Crystal	Space group	Case	observed	Method	Remark	Electron effective mass [electron masses]
orthorhombic C2H4O2	Pna21	-	-	HSE06+D3(BJ)	-	5.15
Ca2BiInS5	Cmc21	at 6 GPa	-	r²SCAN	-	0.31
tetragonal BaBiSe2F	P4/nmm	uniaxial [110] strain of +0.5%	-	PBEsol	-	0.14
LiTaTe2	P63/mmc	-	-	WC	-	0.41
C9H8ClNO3	P-1	at 3 GPa	-	TASK	-	3.77
rhombohedral ScIn3AlN5	R3m	-	-	PBEsol	-	0.12
tetragonal ordered Hf0.5Ti0.5O2	P-421m	(001) in-plane biaxial strain of -0.5%	-	LDA	doubtful	1.26
rhombohedral MgZn6Te7	R3m	(11-20) in-plane biaxial strain of +2.25%	-	r²SCAN	-	0.11
hexagonal strontium nickelate	-	uniaxial [1-100] strain of +1.5%	-	r²SCAN+rVV10	doubtful	1.38
tetragonal KAu2P	I-42d	(001) in-plane biaxial strain of -0.75%	-	PBEsol	doubtful	0.10
monoclinic C6H4BCl3N2Te	C2/m	cell parameters taken from C6H4BCl3N2Se	-	r²SCAN+D3(BJ)+SOC	-	1.89
rhombohedral Y2S2Se	R-3m	-	-	rMS-RPBEl	-	0.79
tetragonal RbKCdO2	I4mm	(001) in-plane biaxial strain of +1.5%	-	r²SCAN	-	0.70
cubic Rb2LiNF6	Fm-3m	-	-	r²SCAN+rVV10	-	1.84
monoclinic B2S2O9	C2	under 6 GPa	-	MS1	-	0.63
rhombohedral Pb4CdS2Se3	R-3m	cell parameters taken from Pb4MgS2Se3	-	HSE06	doubtful	0.16
6H-zinc sulphide	P63mc	-	ZnS (hexagonal (C6v)): electron mass 0.28 m_e (single crystal)	r²SCAN	-	0.20
orthorhombic C4H12Pb	Pnma	-	-	HISS	-	0.57
orthorhombic Be2AsN3	Cmc21	-	-	PBEsol	-	0.54
orthorhombic Na2PtS2	Immm	ε = +1.6% along [010], all other strain components zero	-	HSE06	doubtful	0.41
rhombohedral Mg2SnGeS6	R3	-	-	r²SCAN+D3(BJ)	-	0.65
CsGaTe2	Ama2	+1.5% shear strain between [100] and [001]	-	PBEsol	-	0.67
tetragonal Yb4As2O	I4/mmm	-	-	r²SCAN+D4	-	0.22
tetragonal Ba2CuGe2O7	P-421m	-	-	PBEsol	doubtful: the gap is so narrow that the bands may be inverted	1.33